formula	symmetry	system	functional	remark	result
CaFCl	#194	lanthanum incorporated on the calcium sublattice (La_Ca), 1-in-8 replacement	r2SCAN	-	net spin magnetic moment per cell 0.926 μ_B; largest single-site spin moment (m_max) 0.281 μ_B
SnGe4Se2Te3	Cm	-	PBEsol	-	computed largest gap near EF 0.202 eV; computed HOMO-LUMO gap 0.202 eV
Be₂CdZnSe₄	#8	-	PBEsol	-	harmonic average of the effective mass of holes over crystal directions 0.347 m₀; modulus of rigidity (Hill average) 32.39 GPa; VRH-averaged elastic modulus E 83.67 GPa; max. Γ phonon freq. (computed cell) 515.7 cm-1
Hf2TiCN2	Imm2	-	SevenNet-l3i5 (machine-learned potential)	-	formation energy -1.53 eV per atom
xenotime-type lutetium orthoarsenate	-	phosphorus incorporated on the arsenic sublattice (P_As), 1-in-8 replacement	PBE0	-	computed largest gap near EF 6.654 eV; computed HOMO-LUMO gap 6.654 eV
GaScIn₂O₆	#146	-	MACE-MPA-0 (machine-learned potential)	-	modulus of rigidity (Hill average) 67.24 GPa; VRH-averaged elastic modulus E 176.8 GPa; C11 272.6 GPa; C12 133.3 GPa; C13 101.9 GPa; C33 226.0 GPa
half-Heusler MnCoSb	F-43m	Cu substituting for Co, 1 in 8	PBEsol	doubtful: it includes the strain energy of another functional's geometry	substitutional energy 0.42 eV
ReSSe	P-3m1	sheet, 3 layers	PBE+D3(BJ)	-	nearest-neighbor distance averaged over all atoms 2.437 Å; geometric thickness (center to center of the outermost atoms) 15.99 Å; average interlayer spacing 6.304 Å
β-trisilicon tetranitride	-	neutral silicon vacancy defect (Vac_Si), in the silicon-rich limit, using a cell of 42 atoms	PBE	-	formation energy E_f 11.38 eV
NbSSe	P3m1	neutral S vacancy (site 2 of 4), 36-atom cell	r2SCAN	doubtful	average DOS within approximately ±0.4 eV of the Fermi level 0.646 states/eV per atom
ZrSn₂S₆	#12	nanosheet, 1 ML	PBE+D3(BJ)	-	VBM depth below vacuum 6.61 eV
TaMoS4	Pmmn	sheet, 2 layers	LDA	-	computed Eg 0.00 eV